DFT results

SnGe3Se3Te [Pm], +1.2% biaxial strain in the (001) plane / rev-vdW-DF2 / CBM effective mass 0.23 m₀
C12H8N2O4 [P-1], at 4 GPa / HSEsol (remark: doubtful) / CBM effective mass 0.83 m₀
MgCl2, sheet, +0.5% biaxial strain in its plane / DFT-LDA / CBM effective mass 0.38 m₀
C14H8Se2 [Pbca] / HISS / CBM effective mass 2.47 m₀
IrN2 [P21/c], +0.5% uniaxial strain along [010] / MS1 / CBM effective mass 1.48 m₀
ScCsMo2O8 [P-3m1] / r2SCAN meta-GGA / CBM effective mass 1.16 m₀
GaNCl [C2/m] / DFT-LDA / CBM effective mass 2.28 m₀
2H-WTe2 [P63/mmc], at p = 3 GPa / DFT-LDA / CBM effective mass 0.34 m₀